1. Ge3 In1 Si6 in I-4m2: DFT (PBEsol) PBEsol (∂P/∂T)_V at 300 K 0.66 MPa/K
2. N1 Nb2 S2 in P-3m1, wavelength: 633, thickness: 10: r2SCAN meta-GGA C* 4, solar absorptance of a flat surface 52 %, luminous transmittance in daylight (10 nm film) 34 %, hyperbolic window width ΔE 0.83 eV, difference in %R between polarizations (λ = 633 nm) 4 points
3. NaCaAlH6 in F-43m: r2SCAN meta-GGA V/N 10.1 Å³/atom
4. omeiite (OsAs2) in Pnnm, temperature: 300: r2SCAN meta-GGA LTC in the direction of easiest heat flow at 300 K from the phonon Boltzmann equation at the r2SCAN level 31.01 W/mK, lattice thermal conductivity along the least conductive direction at 300 K (r2SCAN) 27.60 W/mK, κ_ph anisotropy (most conductive over least conductive direction) at T = 300 K in r2SCAN 1.1, κ_L (avg., isotopically pure, 300 K, r2SCAN-BTE) 29.92 W/mK, mean relative phonon linewidth at 300 K (r2SCAN) 0.3 %, Wigner coherence term as a fraction of the total lattice thermal conductivity at 300 K (r2SCAN, Boltzmann transport) 0.0 %